DFT results

Crystal  System  Theory  Shortest H-Al distance [Å]  Expansion normal to the boundary, relative to the clean one [Å]
H at the Σ5 (210)[001] symmetric tilt grain boundary in fcc Al  interstitial, 1.12 solute atoms per nm²  r2SCAN  1.77  0.04